DFT results

Ca8Mg2Ga (C2/m) by r2SCAN → number of electrons in occupied 4s states per Ga atom 1.7, occupied Ga 4s band centre relative to EF -5.71 eV, number of electrons in occupied 4p states per Ga atom 3.8, occupied Ga 4p band centre relative to EF -1.13 eV
Y3RhAu2Zn3 (P-62m) by r2SCAN → bulk resistivity times mean free path along the axis where the product is largest 18.3 ×10⁻¹⁶ Ω m²
KYCu2O4 (P4/mmm) by r²SCAN+U → O quadrupolar coupling constant CQ (absolute value) 6.98 MHz, highest ν_NQR(O) 2.04 MHz
Ba2Hf3Se8 (C2/m) by r²SCAN with spin–orbit coupling → spin splitting ΔEVB 0.00 meV, coefficient α of the SOC-induced valence-band spin splitting 0.00 eV Å, conduction-band spin splitting Δc 0.00 meV, SOC-induced spin-splitting parameter α (conduction band) 0.00 eV Å
Hf3Mn2Zn (P4/mmm) by r2SCAN → absolute local spin moment on Mn including SOC 3.01 μ_B, total spin magnetic moment with spin-orbit coupling 3.65 μB per formula unit
Ta2MnFe3 (R-3m) by r2SCAN → density of states at the Fermi energy 0.73 per eV per atom
KNaUF6 (P-3) by HSE06 → max abs(m) in U atomic spheres 1.69 μ_B
C21H14ClNO (P-1) by r²SCAN+rVV10 → formation enthalpy -0.03 eV atom⁻¹